DFT results

formula & symmetry & case & theory & remark & result \\
\hline
VN & P$\bar{6}$m2 & substitutional zirconium on the vanadium site, rich limits from the elemental reference phases or the onset of spontaneous vacancy formation, neglecting secondary compound phases & optB86b-vdW on r2SCAN geometries & not checked against measurements & solution energy (V-rich, Zr from bulk Zr) 1.21 eV; solution energy (N-rich, Zr from bulk Zr) -1.52 eV \\
2H-MoSe$_2$ (P63/mmc) with 6.25% of the Se atoms replaced by F (2.0×10²¹ cm⁻³) & - & no SOC, bulk layered, periodic neutral dopants at the undoped r2SCAN+rVV10 lattice constants, m site & TASK on r2SCAN+rVV10 geometries & not checked against measurements; another form is close in energy, and other methods may prefer it; other states lie between the host-like edges & computed change in the band gap on doping (between the host-like band edges) 0.075 eV \\
SiCl$_3$N(CH$_3$)$_2$* → N(CH$_3$)$_2$* + SiCl$_3$* on the Si-terminated ZrSi$_2$(021) surface (c < a < b) & - & - & RPBE//rev-vdW-DF2 & not checked against measurements & reaction energy (each species adsorbed separately) -0.81 eV \\
amorphous Ga-Zn-O with Ga:Zn = 1:1 & - & Ga atom (bonded to 4 O; 3.84 Å from the defect) at an O vacancy holding one H (charge +1; as H on metal; the missing O was bonded to 2 Ga and 1 Zn; nearest metals Ga at 1.8 Å, Zn at 2.0 Å, Ga at 3.1 Å, Ga at 3.5 Å and Zn at 3.6 Å) & DFT-r2SCAN & not checked against measurements; a learned potential made the glass; without the cell's charged background, about 0.2 eV higher per unit of positive charge; with the core hole its sign may differ & initial-state Ga 1s binding-energy shift (relative to its element's mean in the defect-free film) 0.17 eV; initial-state Ga 1s binding-energy shift (relative to the same atom without the defect) 0.07 eV \\